DFT-LDA run on SnGe3Se4 (space group #6), -1.2% axial strain in the [010] direction (remark: doubtful) finished: mean electron mass = 0.21 m_e
DFT (PBE) run on BaCaPI (space group Pmm2) finished: mean electron mass = 0.35 m_e
DFT (PBEsol) run on Al2GaAs3 (space group #156), -0.8% axial strain in the [1-100] direction finished: mean electron mass = 0.08 m_e
GFN1-xTB (tight binding) run on Ti3HfO8 (space group #8) finished: mean electron mass = 2.10 m_e